With HSE06+D3(BJ), we obtain for trigonal Ge3Ga3Sb3SeS2 (P31m, #157) a bulk modulus of 36 GPa.

Calculations on tetragonal CuInSnS4 (I-4, #82) with PET-OMAD-S+D3(BJ) (machine-learned potential) yield a bulk modulus of 38 GPa.

Calculations on MoW3Ir2Cu2 (C222) with PBEsol yield a bulk modulus of 295 GPa.

With PBEsol, we obtain for cubic LiTaOsSn (F-43m, #216) a bulk modulus of 191 GPa.

With MACE-MPA-0 (machine-learned potential), we obtain for rhombohedral TiNb3C3 (R3m, #160) (remark: doubtful: the cell is unstable against strain in DFT) a bulk modulus of 204 GPa.

Calculations on tetragonal HfTiAg (P4/nmm, #129) with HSE06 yield a bulk modulus of 117 GPa.

With HISS, we obtain for tetragonal HfIn2Tl (I-4m2, #119) a bulk modulus of 84 GPa.

Calculations on rhombohedral Na3WO3F3 (R3, #146) with PET-MAD-S 1.6 (machine-learned potential) yield a bulk modulus of 52 GPa.

Calculations on tetragonal SrYNO (P4/mmm, #123) with SevenNet-0 (machine-learned potential) yield a bulk modulus of 109 GPa.

Calculations on CsNbS3 (Amm2) with r2SCAN (remark: doubtful: it relaxed to a cell whose proportions differ from the given one's by over 8%) yield a bulk modulus of 20 GPa.

With PBEsol, we obtain for Cs4BaSr3Bi4 (I-42m) a bulk modulus of 14 GPa.

With MACE-MPA-0 (machine-learned potential), we obtain for YTi2Al4 (I4/mmm) a bulk modulus of 88 GPa.

With PBEsol, we obtain for orthorhombic RbNa2AgO2 (Pnnm, #58) a bulk modulus of 34 GPa.

Calculations on orthorhombic Ta2CSi (Pmc21, #26) with PBEsol yield a bulk modulus of 185 GPa.

With SevenNet-l3i5 (machine-learned potential), we obtain for tetragonal Ca4PbO5 (I4/m, #87) a bulk modulus of 95 GPa.

Calculations on tetragonal HfTaIn4 (P4/mmm, #123) with MACE-MPA-0 (machine-learned potential) yield a bulk modulus of 92 GPa.